Calculated properties

hexagonal TaN (tantalum mononitride) (space group No. 187), interstitial P diffusion, at rest P takes a site of N and pushes that atom out, in the slowest direction, along [001]
functional: RPBE + harmonic transition-state theory on rescaled r2SCAN geometries and vibrations
remark: not checked against measurements; the small cell strains the interstitial, raising its energy; the small cell strains the saddle, raising its energy; a lower path may have been missed; most of the impurity would be trapped at vacancies, so a measured diffusivity would be lower
log10 of the diffusivity in m²/s (100 °C): -80.0
log10 of the diffusivity in m²/s (400 °C): -47.1
log10 of the diffusivity in m²/s (800 °C): -31.8
activation energy of diffusion (Arrhenius slope at 400 °C): 5.47 eV
log10 of the diffusion prefactor D0 in m²/s (400 °C): -6.1